* wurtzite AlN with Ca on 8.33% of the cation sites and Hf on 8.33% of the cation sites, (0001) film at +3% biaxial strain, one quasi-random Al40Ca4Hf4N48 cell, lowest unconstrained path found for polarization reversal in 48 formula units: r2SCAN (remark: not checked against measurements) ferroelectric switching barrier 58.5 meV per formula unit
* polar orthorhombic (Pca21) Hf0.5Zr0.5O2 with Sr on 3.12% of the cation sites and compensating vacancies on 1.56% of the O sites, (111)-oriented film at 0% epitaxial strain, biaxial, one Zr16Hf15SrO63 special quasirandom structure, uniform switching through the Pbcm phase, oxygen ions passing through the cation planes: PBEsol (remark: not checked against measurements) ferroelectric switching barrier 148.9 meV per formula unit, relative energy of the reversed state (initial state = 0, dopants not redistributed) 0.6 meV per formula unit, half the switched polarization along c 65.1 μC/cm²
* polar orthorhombic (Pca21) HfO2 with Y on 6.25% of the cation sites and compensating vacancies on 1.56% of the O sites, biaxially strained (+2%) (111) film, single Hf30Y2O63 SQS, coherent polarization reversal through the tetragonal structure: HSE06 on r2SCAN+rVV10 geometries (remark: not checked against measurements; the tetragonal structure is distorted) ferroelectric switching barrier 46.7 meV per formula unit
* wurtzite GaN with Mg on 8.33% of the cation sites and Ti on 8.33% of the cation sites, (0001) film at -2% biaxial strain, one quasi-random Ga40Mg4Ti4N48 cell, lowest unconstrained path found for polarization reversal in 48 formula units: PBEsol (remark: not checked against measurements) ferroelectric switching barrier 106.6 meV per formula unit
* Pca2₁ HfO2 with La on 6.25% and Ta on 6.25% of the cation sites, (001)-oriented film at 0% biaxial strain, single Hf28La2Ta2O64 special quasirandom structure, lowest unconstrained polarization-switching path found for 32 formula units: PBEsol (remark: not checked against measurements) ferroelectric switching barrier 38.1 meV per formula unit
* polar orthorhombic (Pca21) Hf0.5Zr0.5O2 with Ti on 12.5% of the cation sites, (111)-oriented film at 0% biaxial strain, single Hf14Zr14Ti4O64 special quasirandom structure, lowest unconstrained polarization-switching path found for 32 formula units: LDA (remark: not checked against measurements; may be too low) ferroelectric switching barrier 39.4 meV per formula unit
* wurtzite-structure GaN containing 25 at.% beryllium and 25 at.% hafnium relative to total cations, 0 GPa, one Ga24Be12Hf12N48 quasirandom supercell, spatially uniform +P to −P switching through P6_3/mmc: PBEsol (remark: not checked against measurements) ferroelectric switching barrier 204.2 meV per formula unit, relative energy of the reversed state (initial state = 0, dopants not redistributed) 13.9 meV per formula unit, half the switched polarization along c 108.7 μC/cm²
* polar orthorhombic (Pca21) Hf0.5Zr0.5O2 with Lu on 6.25% of the cation sites and compensating vacancies on 1.56% of the O sites, biaxially strained (-2%) (111) film, single Hf15Zr15Lu2O63 SQS, coherent polarization reversal through the tetragonal structure: HSE06 on r2SCAN+rVV10 geometries (remark: not checked against measurements) ferroelectric switching barrier 35.9 meV per formula unit
* Y,F-codoped polar orthorhombic Hf0.5Zr0.5O2 (Pca2₁) with Y on 3.12% of cation sites and F on 1.56% of anion sites, σ = 0, Zr16Hf15YO63F SQS (one configuration), homogeneous P reversal through P4_2/nmc: r2SCAN+rVV10 (remark: not checked against measurements) ferroelectric switching barrier 60.4 meV per formula unit, relative energy of the reversed state (initial state = 0, dopants not redistributed) 4.5 meV per formula unit, half the switched polarization along c 51.9 μC/cm²
* wurtzite-structure GaN containing 12.5 at.% calcium and 12.5 at.% tin relative to total cations, 0 GPa, one Ga36Ca6Sn6N48 quasirandom supercell, spatially uniform +P to −P switching through P6_3/mmc: HSE06 on r2SCAN+rVV10 geometries (remark: not checked against measurements) ferroelectric switching barrier 356.4 meV per formula unit
* polar orthorhombic (Pca21) HfO2 with Ca on 3.12% of the cation sites and Mo on 3.12% of the cation sites, stress-free, one quasi-random Hf30CaMoO64 cell, uniform polarization reversal through the tetragonal structure: LDA (remark: not checked against measurements) ferroelectric switching barrier 59.0 meV per formula unit, relative energy of the reversed state (initial state = 0, dopants not redistributed) -3.1 meV per formula unit, half the switched polarization along c 56.6 μC/cm²
* wurtzite-structure ZnO containing 16.7 at.% sodium and 16.7 at.% boron relative to total cations, no applied stress, one quasirandom Zn32Na8B8O48 supercell, lowest-energy route found for polarity inversion of 48 f.u., path unconstrained: r2SCAN (remark: not checked against measurements) ferroelectric switching barrier 58.6 meV per formula unit
* wurtzite Al0.75Sc0.25N with Si on 2.08% of the cation sites and C on 2.08% of the anion sites, stress-free, one quasi-random Al35Sc12SiCN47 cell, lowest unconstrained path found for polarization reversal in 48 formula units: r2SCAN+rVV10 (remark: not checked against measurements) ferroelectric switching barrier 77.5 meV per formula unit
* Pca2₁ HfO2 with Ca on 6.25% and Nb on 12.5% of the cation sites, all stresses relaxed to zero, one SQS model Hf26Nb4Ca2O64, homogeneous (not domain-wall) switching with polar and spacer layers swapped: r2SCAN+rVV10 (remark: not checked against measurements; another path to the same state is lower) ferroelectric switching barrier 67.9 meV per formula unit
* Pca2₁ ZrO2 with Sc on 6.25% and W on 3.12% of the cation sites, 0 GPa, one Zr29Sc2WO64 quasirandom supercell, spatially uniform +P to −P switching, cross-plane oxygen motion through Pbcm: HSE06 on r2SCAN+rVV10 geometries (remark: not checked against measurements) ferroelectric switching barrier 163.6 meV per formula unit
* polar o-phase HfO2 (Pca2_1) doped with Sr on 3.12% of cation sites, with 1.56% of the O sites vacant for charge compensation and a further 1.56% vacant uncompensated, no applied stress, one quasirandom Hf31SrO62 supercell, lowest-energy route found for polarity inversion of 32 f.u., path unconstrained: PBEsol (remark: not checked against measurements; may be too high; a path that begins at a vacancy wasn't tried) ferroelectric switching barrier 53.6 meV per formula unit
* Pca2₁ ZrO2 with La on 3.12% and V on 3.12% of the cation sites, σ = 0, Zr30LaVO64 SQS (one configuration), homogeneous P reversal through P4_2/nmc: r2SCAN (remark: not checked against measurements) ferroelectric switching barrier 19.0 meV per formula unit, relative energy of the reversed state (initial state = 0, dopants not redistributed) -9.1 meV per formula unit, half the switched polarization along c 44.5 μC/cm²
* wurtzite-structure AlN containing 16.7 at.% indium and 16.7 at.% gadolinium relative to total cations, 0 GPa, one Al32In8Gd8N48 quasirandom supercell, spatially uniform +P to −P switching through P6_3/mmc: LDA (remark: not checked against measurements) ferroelectric switching barrier 247.4 meV per formula unit, relative energy of the reversed state (initial state = 0, dopants not redistributed) 0.0 meV per formula unit, half the switched polarization along c 119.0 μC/cm²
* wurtzite-structure Al0.75Sc0.25N containing 2.08 at.% zinc and 2.08 at.% zirconium relative to total cations, no applied stress, one quasirandom Al34Sc12ZrZnN48 supercell, lowest-energy route found for polarity inversion of 48 f.u., path unconstrained: PBEsol (remark: not checked against measurements) ferroelectric switching barrier 68.1 meV per formula unit
* Pca2₁ HfO2 with Al on 6.25% and W on 3.12% of the cation sites, σ = 0, Hf29Al2WO64 SQS (one configuration), homogeneous P reversal through P4_2/nmc: r2SCAN+rVV10 (remark: not checked against measurements; the tetragonal structure is distorted) ferroelectric switching barrier 46.1 meV per formula unit, relative energy of the reversed state (initial state = 0, dopants not redistributed) 9.8 meV per formula unit, half the switched polarization along c 48.7 μC/cm²
* wurtzite-structure AlN containing 8.33 at.% zinc and 8.33 at.% titanium relative to total cations, (0001)-oriented film at +1% biaxial strain, single Al40Zn4Ti4N48 special quasirandom structure, lowest unconstrained polarization-switching path found for 48 formula units: HSE06 on r2SCAN+rVV10 geometries (remark: not checked against measurements) ferroelectric switching barrier 74.1 meV per formula unit
* ZnS (wurtzite), Ca content 25% of cation sites, 0 GPa, one Zn36Ca12S48 quasirandom supercell, spatially uniform +P to −P switching through P6_3/mmc: r2SCAN (remark: not checked against measurements) ferroelectric switching barrier 202.3 meV per formula unit, relative energy of the reversed state (initial state = 0, dopants not redistributed) 6.4 meV per formula unit, half the switched polarization along c 53.2 μC/cm²
* w-Zn0.67Mg0.33O with 4.17% S on the anion sublattice, 0 GPa, one Zn32Mg16O46S2 quasirandom supercell, spatially uniform +P to −P switching through P6_3/mmc: r2SCAN (remark: not checked against measurements) ferroelectric switching barrier 78.8 meV per formula unit, relative energy of the reversed state (initial state = 0, dopants not redistributed) 8.2 meV per formula unit, half the switched polarization along c 80.5 μC/cm²
* polar orthorhombic (Pca21) ZrO2 with Er on 6.25% of the cation sites and compensating vacancies on 1.56% of the O sites, (001)-oriented film at 0% epitaxial strain, biaxial, one Zr30Er2O63 special quasirandom structure, uniform switching through the Pbcm phase, oxygen ions passing through the cation planes: LDA (remark: not checked against measurements) ferroelectric switching barrier 137.5 meV per formula unit, relative energy of the reversed state (initial state = 0, dopants not redistributed) 2.0 meV per formula unit, half the switched polarization along c 66.6 μC/cm²